Simulation summary

polar orthorhombic (Pca21) ZrO2 with Ce on 3.12% of the cation sites (stress-free, one quasi-random Zr31CeO64 cell, lowest unconstrained path found for polarization reversal in 32 formula units) was studied in r²SCAN+rVV10 (remark: not checked against measurements), where its energy barrier to polarisation reversal, ΔEb equals 36.0 meV per formula unit.

Within r²SCAN+rVV10, Si-substituted wurtzite Al0.67Sc0.33N (cation-site fraction 6.25%) with compensating cation vacancies (cation-site fraction 2.08%) (zero external stress, single Al28Sc16Si3N48 SQS cell, concerted ferroelectric switching via layered hexagonal geometry) (remark: not checked against measurements) is found to have an energy barrier to polarisation reversal, ΔEb of 112.9 meV per formula unit, an energy difference between the reversed and initial states at fixed dopant positions of -3.2 meV per formula unit and a ½ΔP on switching, c-axis component of 112.0 μC/cm2.

Within PBEsol, polar o-ZrO2 with 6.25% of the cations replaced by Al and 1.56% of the O sites left vacant as compensation ((001) layer, -2% biaxial strain, one quasi-random Zr30Al2O63 structure, lowest polarization-inversion path found with no constraint on the path, 32 formula units) (remark: not checked against measurements) is found to have an energy barrier to polarisation reversal, ΔEb of 28.3 meV per formula unit.

ZrO2:Ge (Pca2₁, Ge on 6.25% of cation sites) ((001) film with εxx = εyy = +1% in the film plane, one Zr30Ge2O64 SQS supercell, all polar units switched together via the tetragonal phase) was studied in HSE06 on r²SCAN+rVV10 geometries (remark: not checked against measurements; the tetragonal structure is distorted), where its energy barrier to polarisation reversal, ΔEb equals 15.3 meV per formula unit.

Within LDA, wurtzite Al0.75Sc0.25N co-doped with Ca (2.08% of cation sites) and Hf (2.08% of cation sites) (zero stress, single Al34Sc12HfCaN48 SQS, lowest-energy unconstrained switching path found, 48 f.u. reversed) (remark: not checked against measurements) is found to have an energy barrier to polarisation reversal, ΔEb of 73.8 meV per formula unit.

wurtzite Al0.83Sc0.17N containing 16.7 at.% yttrium relative to total cations (zero stress, single Al32Sc8Y8N48 SQS, lowest-energy unconstrained switching path found, 48 f.u. reversed) was studied in PBEsol (remark: not checked against measurements), where its energy barrier to polarisation reversal, ΔEb equals 46.0 meV per formula unit.

Hf0.5Zr0.5O2:Ce (Pca2₁, Ce on 9.38% of cation sites) (zero stress, single Zr15Hf14Ce3O64 SQS, lowest-energy unconstrained switching path found, 32 f.u. reversed) was studied in LDA (remark: not checked against measurements; may be too low; the saddle is unconfirmed), where its energy barrier to polarisation reversal, ΔEb equals 31.8 meV per formula unit.

polar orthorhombic (Pca2_1) HfO2, La on 6.25% of cation sites, Y on 6.25% of cation sites, compensating O vacancies on 3.12% of O sites (σ = 0, Hf28La2Y2O62 SQS (one configuration), homogeneous P reversal through P4_2/nmc) was studied in PBEsol (remark: not checked against measurements; includes an atom's hop to another site; the tetragonal structure is distorted), where its energy barrier to polarisation reversal, ΔEb equals 23.8 meV per formula unit, its energy difference between the reversed and initial states at fixed dopant positions equals 2.1 meV per formula unit and its ½ΔP on switching, c-axis component equals 37.4 μC/cm2.

polar o-HfO2 with 18.8% of the cations replaced by Fe and 4.69% of the O sites left vacant as compensation (zero stress, one Hf26Fe6O61 SQS supercell, coherent switching, oxygen moving across the cation planes, Pbcm pathway) was studied in LDA (remark: not checked against measurements; an electronic state is unsure), where its energy barrier to polarisation reversal, ΔEb equals 153.0 meV per formula unit and its energy difference between the reversed and initial states at fixed dopant positions equals 10.6 meV per formula unit.

Within LDA, polar o-Hf0.5Zr0.5O2 with 3.12% of the cations replaced by Ca and 1.56% of the O sites left vacant as compensation (Zr16Hf15CaO63 SQS (one configuration), (001) film strained biaxially by -2%, collective polarization reversal, anions crossing the cation planes, Pbcm-mediated) (remark: not checked against measurements) is found to have an energy barrier to polarisation reversal, ΔEb of 134.2 meV per formula unit, an energy difference between the reversed and initial states at fixed dopant positions of 0.7 meV per formula unit and a ½ΔP on switching, c-axis component of 66.1 μC/cm2.

Within LDA, polar orthorhombic (Pca21) Hf0.5Zr0.5O2 with Sr on 6.25% of the cation sites and compensating vacancies on 3.12% of the O sites (stress-free, one quasi-random Hf15Zr15Sr2O62 cell, lowest unconstrained path found for polarization reversal in 32 formula units) (remark: not checked against measurements) is found to have an energy barrier to polarisation reversal, ΔEb of 23.1 meV per formula unit.

Within LDA, polar orthorhombic (Pca2_1) Hf0.5Zr0.5O2, Y on 3.12% of cation sites, Ga on 3.12% of cation sites, compensating O vacancies on 1.56% of O sites (zero stress, single Hf15Zr15YGaO63 SQS, lowest-energy unconstrained switching path found, 32 f.u. reversed) (remark: not checked against measurements) is found to have an energy barrier to polarisation reversal, ΔEb of 30.1 meV per formula unit.